Simulation summary

Task: estimate the PBEsol on rescaled r2SCAN geometries result for a free-standing [0001] nanowire (d = 0.86 nm) of Al₃Cu₂ [P-3m1] (20 atoms per unit cell, composition Al₁₂Cu₈, T = 300 K, transport along the wire axis) (remark: not checked against measurements; very sensitive to the Fermi level).
Answer: ballistic conductance for a Fermi level shift of -0.2 eV 4.08 G₀, ballistic conductance for a Fermi level shift of -0.1 eV 4.42 G₀, ballistic conductance for a Fermi level shift of +0.1 eV 1.90 G₀ and ballistic conductance for a Fermi level shift of +0.2 eV 3.02 G₀

Task: estimate the PBEsol on rescaled r2SCAN geometries result for a free-standing 0.62 nm diameter [100] nanowire of Al3Zr [I4/mmm] (D023 structure, 7 atoms per repeat, as Al5Zr2, 300 K, current along the wire) (remark: not checked against measurements).
Answer: conductance in the ballistic limit 4.03 G₀, conductance per unit cross-section in the ballistic limit 1.04 ×10¹⁵ S/m², ballistic G/A as a fraction of the bulk value 2.36, relative conductivity σ/σ_bulk (constant-τ approximation, same τ for both) 1.54 and G↑/(G↑ + G↓) in the ballistic limit (↑ = majority spin) 39 %

Q: What does r2SCAN give for a free-standing 0.79 nm diameter [10-10] nanowire of Al3Ir [P63/mmc] (24 atoms per repeat, as Al18Ir6, 300 K, current along the wire) (remark: not checked against measurements)?
A: The ballistic conductance for a Fermi level shift of -0.2 eV is 4.32 G₀, the ballistic conductance for a Fermi level shift of -0.1 eV is 4.19 G₀, the ballistic conductance for a Fermi level shift of +0.1 eV is 2.64 G₀ and the ballistic conductance for a Fermi level shift of +0.2 eV is 2.11 G₀.

Q: What does PBEsol on rescaled r2SCAN geometries give for a free-standing [111] nanowire (d = 0.87 nm) of osmium monosilicide [Pm-3m] (24 atoms per unit cell, composition Os₁₂Si₁₂, T = 300 K, transport along the wire axis) (remark: not checked against measurements)?
A: The ballistic conductance for a Fermi level shift of -0.2 eV is 8.95 G₀, the ballistic conductance for a Fermi level shift of -0.1 eV is 8.36 G₀, the ballistic conductance for a Fermi level shift of +0.1 eV is 5.01 G₀ and the ballistic conductance for a Fermi level shift of +0.2 eV is 4.42 G₀.